First-principles data

Li8HfO6 [R-3, rhombohedral], (0001) in-plane biaxial strain of +0.8% / AM05 / calculated Eg^dir: 5.673 eV
Na5LiF6 [C2/m], -1.5% uniaxial strain along [100] / PBEsol / calculated Eg^dir: 6.178 eV
Sc2Ge2Se5, free-standing 2D crystal, biaxial in-plane strain ε = +1% / HSE06 / calculated Eg^dir: 1.206 eV
CaZnSeTe [R3m, rhombohedral], pressure: 6 GPa / HSE06@PBE / calculated Eg^dir: 2.323 eV